Sc3CuCd3Si2 (space group P-62m)
functional: DFT-PBEsol
N(E) within ~0.4 eV of EF: 0.397 states/eV per atom